First-principles data

Task: estimate the r2SCAN+rVV10 result for benzaldehyde adsorbed on a-Al₂O₃ with an OH site density of 7.2 sites/nm² (1.11 nm² cell) (remark: not checked against measurements; one patch of a glass that a learned potential made; the slab has a lower form).
Answer: non-dissociative adsorption energy (negative if bound) -1.22 eV

Q: What does ωB97M-V/SMD//B3LYP-D4 give for H₃PO₄-promoted Si–N hydrolysis of the silicon nitride model cluster Si(NH₂)F₂-NHSiH₃ in water (3 further explicit waters, etchant at 1 mol/L, associative path) (remark: this method missed its lab check)?
A: The ΔG(INT7) vs. separated reactants (adduct, 25 °C) is -56.7 kJ/mol, the Gibbs energy of the eighth transition state relative to the separated reactants (Si-N breaks, 25 °C) is -10.9 kJ/mol and the G(product complex) − G(separated reactants) at 25 °C is -63.9 kJ/mol.

Q: What does RPBE//rev-vdW-DF2 give for SiBr₂(ads) on Si-terminated TiSi₂(111), C54 phase (remark: the same calculation in rev-vdW-DF2 missed its lab check; some starts fell apart, so it may be short-lived)?
A: The adsorption energy ΔE_ads (exothermic negative) is -1.27 eV and the formation energy (gas-phase references: HBr, SiH₄, H₂) is -1.40 eV.

Task: estimate the ωB97M-V//r2SCAN+rVV10 result for the reaction Hf* + 4 F* + 4 Hacac(g) → Hf vacancy + Hf(acac)4(g) + 4 HF(g) at a top Hf atom (originally bonded to 6 F) on HfF₄(100) (1.52 nm² cell) (remark: r2SCAN+rVV10 missed its lab check on which materials etch).
Answer: total reaction energy per atom removed 3.24 eV

Q: What does r²SCAN give for the 24 Ga atoms in amorphous InGaZnO₄ quenched at 3 K/ps (defect-free, quenched sample 7) (remark: such values missed their lab check; a learned potential made the glass)?
A: The ⁷¹Ga C_Q magnitude averaged over all sites is 15.9 MHz, the mean absolute ⁷¹Ga C_Q of the 17 GaO4 sites is 16.1 MHz and the mean absolute ⁷¹Ga C_Q of the 7 GaO5 sites is 15.4 MHz.

Q: What does HSE06 on r2SCAN+rVV10 geometries give for ZnO in the layered hexagonal phase, with the layers constrained to be flat (clamped to the wurtzite phase's (0001) plane at +3% biaxial strain) (remark: not checked against measurements)?
A: The ΔE relative to the wurtzite film is 149.5 meV per formula unit.

Task: estimate the r2SCAN+rVV10 result for a Si DB with three O nearest neighbours near the Si(001)/SiO₂ interface (model #2) (2.6 Å into the amorphous SiO2 from interface 1, total charge 0, reaction: Si-H + HF → Si-F + H2) (remark: one path at one site in one model; not checked against measurements).
Answer: IS energy vs. isolated neutral passivated site + HF(g) -0.39 eV, energy at the top of the reaction barrier, taking the isolated uncharged passivated site plus HF in vacuum as zero 1.12 eV, final-state energy relative to the isolated neutral passivated site and gas-phase HF -1.67 eV and reaction energy at infinite separation of reactants and products -1.57 eV

Q: What does r²SCAN give for Cl on the Al site at the Σ3 (112)[1-10] symmetric tilt grain boundary of CsCl-type NiAl (1.24 solute atoms per nm²) (remark: not checked against measurements)?
A: The E_seg (best site, relative to the matching site in bulk NiAl, negative if bound) is -0.75 eV.

Task: estimate the HSE06 result for N on O's site next to interstitial H in monoclinic ZrO2 [P21/c] (charge -1, spin 1/2, on the O site with 3 Zr at a mean 2.09 Å, about C1 symmetry, nucleus: Zr with 7 O at 2.05 to 2.30 Å, 5.77 Å from the atom with the most spin) (remark: this charge is never the stable one).
Answer: atomic spin population (Voronoi partitioning) 0.010 electrons, atomic s spin population ρ_s (PAW sphere) 0.002 electrons and d-orbital spin population in the atom's PAW sphere 0.008 electrons

Task: estimate the HSE06-D3(BJ)//r2SCAN+rVV10 result for the reaction O-H* + Hf(MeCp)2Me2 → O-Hf(MeCp)2Me* + CH4 (Hf(MeCp)2Me2 = dimethylbis(methylcyclopentadienyl)hafnium) at a full inhibitor layer of (dimethylamino)trimethylsilane (bound by SiMe3(NMe2) + H* → SiC3H9* + C2H7N; 2.5 per nm²), less one molecule per cell, on a-HfO₂ with an OH site density of 6.7 sites/nm² (1.19 nm² cell) (remark: not checked against measurements; one patch of a glass that a learned potential made; other bonds change too).
Answer: reaction energy with the products still adsorbed, referenced to the separated reactants -2.62 eV and reaction energy from the separated reactants to the separated products -2.45 eV

Q: What does r2SCAN-D4/SMD//B3LYP-D4 give for the aqueous oxidation of the Si-Si bond of SiH(GeH3)(SiH3)-SiH3 (a cluster model of SiGe) by H2O2 (3 further explicit waters, etchant at 1 mol/L, an alternative to the lowest path found, one-step oxidation) (remark: this method missed its lab check)?
A: The Gibbs free energy barrier at 25 °C (largest rise from the reactants or any preceding minimum) is 89.2 kJ/mol.

Task: estimate the scalar-relativistic r2SCAN result for an isolated pair of neutral B and Ge atoms (lowest electronic state found, head-on collision, by centre-of-mass energy) (remark: not checked against measurements).
Answer: apsis of the collision at 1 eV 1.450 angstrom, apsis of the collision at 3 eV 1.372 angstrom, apsis of the collision at 10 eV 1.213 angstrom, apsis of the collision at 30 eV 0.990 angstrom, apsis of the collision at 100 eV 0.726 angstrom and apsis of the collision at 300 eV 0.527 angstrom

Q: What does r2SCAN+rVV10 give for La in place of Hf at the 180° domain wall on (010) in polar orthorhombic (Pca21) HfO2 (with the tetragonal pattern kept and the polar layers in register, charge -1, defect at (0, 0, 0) of the non-polar parent's cell, one defect per 106 Å² of wall, wall moving with oxygen staying in its cation tetrahedron) (remark: not checked against measurements)?
A: The clean-wall barrier for an equal wall area is 0.523 eV.

Q: What does r2SCAN-D4//ωB97X-D3(BJ) give for gaseous RuBr⁻ (quintet, anion of: ruthenium monobromide) (remark: the triplet is spin-contaminated, so the true gap may differ much)?
A: The relative electronic energy of the triplet (quintet = 0) is 0.39 eV.

Task: estimate the B3LYP-D4/C-PCM result for the first transition state in the aqueous cleavage of the Si-O bond of SiH2(OSiH3)-OSiH3 (a cluster model of hydrogen silsesquioxane) by H3PO4 (3 further explicit waters, etchant at 1 mol/L, associative path; at this point: Si-O forms).
Answer: length of the Si–O bond to the leaving group 1.677 angstrom, abs(ν_imag) 53 cm-1, Si-O distance (forming bond) 2.208 angstrom and ∠(incoming group···central atom–leaving group) 84 deg

Task: estimate the HSE06+D3(BJ) result for an O dangling bond (backed by two Al) with added H near the interface of amorphous Al2O3 on monolayer MoS2 (1.8 Å into the amorphous Al2O3 from interface 1) (remark: one site in one model; a lower structure may be missing; not checked against measurements).
Answer: detachment energy of hydrogen as a free atom, with the charge state staying at 0 5.40 eV, binding energy (positive if bound) relative to a free H atom (Fermi level at the VBM of monolayer MoS2) 5.40 eV, binding energy (positive if bound) relative to a free H atom (Fermi level at mid-gap of monolayer MoS2) 4.39 eV and binding energy (positive if bound) relative to a free H atom (Fermi level at the CBM of monolayer MoS2) 3.33 eV

Task: estimate the LDA result for a bilayer of WSSe (Se-W-S from the bottom) on MoSe2 sliding from AbA BcB to AbA CaC stacking (sites lettered from the bottom, anions in capitals, strained to a common lattice) (remark: not checked against measurements).
Answer: maximum interlayer shear stress for sliding out of AbA CaC stacking 583 MPa

Q: What does r2SCAN+rVV10//rev-vdW-DF2 give for Mo(NH₂)F₅_ads → MoF₅_ads + NH₂_ads on Mo₂N(001) (β phase, Mo/N surface termination) (remark: this method puts whole depositions too far uphill; may include the slab's own magnetism)?
A: The reaction energy for separately adsorbed reactants and products is -1.84 eV.

Q: What does rev-vdW-DF2 give for the reaction HI* → H* + I* on Al-terminated θ-CuAl2(001) precovered with 13.7 O per nm² (1.46 nm² cell) (remark: the layer has a lower arrangement that the search missed; the barrier may be far too high, as the path may not begin at the reactant's lowest pose; the saddle has no imaginary mode on a rigid slab; the surface itself rearranges; counts from the reactant's rearranged layer; the top may be too high, as its layer is in a higher form than the reactant's; may include a further rebuilding of the surface; the saddle is mainly another motion than the bond's breaking)?
A: The iodine-hydrogen distance in the activated complex (bond being broken) is 1.72 angstrom, the net Bader charge on the adsorbate in the activated complex is -0.18 e and the ΔE_ZPE‡ for the forward reaction is -0.03 eV.

Task: estimate the PBEsol on HSE06 geometries result for the model's 15 Hf atoms bonded to seven O in the amorphous HfO2 in a stack of HfO₂-covered, indium-terminated InP(001) (remark: atoms' shifts narrowly missed their lab check; one small model of the interface; the frozen core made Hf's shifts 21% too large in test molecules).
Answer: mean initial-state Hf 4f core-level shift (CLS), referenced to the average BE inside the a-HfO₂ 0.08 eV, minimum Hf 4f binding-energy shift in the initial-state approximation, referenced to the mean line inside the amorphous HfO₂ layer -0.63 eV and highest initial-state Hf 4f binding energy shift with respect to the average inside the a-HfO₂ 0.53 eV

Q: What does ωB97X-D3(BJ) give for gaseous NiBr2 (name: nickel dibromide)?
A: The harmonic vibrational wavenumber (mode 1 of 4, in increasing order) is 60 cm-1, the harmonic vibrational wavenumber (mode 2 of 4, in increasing order) is 61 cm-1, the harmonic vibrational wavenumber (mode 3 of 4, in increasing order) is 223 cm-1 and the harmonic vibrational wavenumber (mode 4 of 4, in increasing order) is 421 cm-1.

Task: estimate the r2SCAN+rVV10 result for an inhibitor layer of (dimethylamino)trimethylsilane (bound by SiMe3(NMe2) → SiC5H14N* + ½ H2) on bare Cu(100) surface (1.01 nm² cell, 1.0 molecules per nm²).
Answer: mean d_C-Cu at the adsorbate-surface interface 2.13 angstrom, mean d_N-Cu at the adsorbate-surface interface 2.16 angstrom, mean Q_Bader of a molecule's largest adsorbed fragment -0.37 e and Δμ per cell vs. the uninhibited surface (positive for positive end outward) 0.61 e Å

Task: estimate the r²SCAN result for a single Cl atom inserted into amorphous Ta₂N (in one cell, at the most stable site, with nearby atoms Ta 2.40, Ta 2.63, Ta 2.81, Ta 2.83, Ta 2.87, Ta 2.89 Å away) (remark: a most stable site has a host atom moved to another place, and a lower one may have been missed; a learned potential made the glass).
Answer: frequency of the lowest of three localized Cl vibrations with the host held fixed 164 cm-1, middle of the three Cl normal-mode frequencies in a rigid host 227 cm-1 and vibration frequency of the stiffest of the three chlorine modes in a static host 336 cm-1

Task: estimate the HISS result for oxygen interstitial defect in amorphous In-Ga-Zn oxide of metal composition In:Ga:Zn = 2:1:2 (at a site where it rests at charge 0 as a peroxide ion, with O bonded to Zn at 1.94 Å, Zn at 1.95 Å, and O bonded to Ga at 1.90 Å, Zn at 2.10 Å) (remark: a learned potential made the glass; not checked against measurements, and a related check on crystals missed; a single hole may be bound too weakly; one site in one model).
Answer: U_eff -1.40 eV